r²SCAN gives an isolated Ir solute atom in Ta3AlC2 (P63/mmc, hexagonal) (remark: it replaces Al) a solution enthalpy at the solid solubility limit of 2.75 eV and a change in volume on solute incorporation of 1.5 Å³ per solute atom.